Crystal; Space group; System; Functional; Remark; Core-level Zr 3d binding-energy shift (relative to the perfect crystal) [eV]
monoclinic ZrO2; P21/c; Mg on Zr's site, charge -2, atom: Zr with 7 O at 1.98 to 2.33 Å, 3.8 Å from the defect; HSE06 ΔSCF on r2SCAN geometries; such values missed their lab check, which had only other elements; -0.52